{"formula": "alpha-aluminum(III) oxide", "sg": "R-3c", "case": "aluminum vacancy defect neighboring aluminum-site hafnium, charge -1, spin 1/2, about C1 symmetry, nucleus: O with 3 Al at 1.76 to 1.84 Å, 2.7 Å from the atom with the most spin", "xc": "r²SCAN on HSE06 geometries", "C_Q(¹⁷O) [MHz]": 3.71, "Voronoi spin population of the atom [electrons]": 0.031}